First-principles data

Calculations on La2Pt2AsP (space group No. 164) with r²SCAN yield a shear modulus of 49 GPa and a Young's modulus of 128 GPa.

Calculations on TiGeSb (space group No. 129) with GGA-PBE yield a shear modulus of 78 GPa and a Young's modulus of 185 GPa.